Calculated properties

Ru3PtPdNi7 (space group Fmmm)
functional: GGA-PBEsol
formation energy per atom: 0.15 eV atom⁻¹